{"formula": "trigonal AlYSe3", "sg": "#156", "xc": "rev-vdW-DF2", "average volume per atom [Å³/atom]": 26.7}
{"formula": "hexagonal AuPtCa2P2", "sg": "#187", "case": "ε_biax = +4.5% in the (001) plane", "xc": "SevenNet-0 (machine-learned potential)", "average volume per atom [Å³/atom]": 21.7}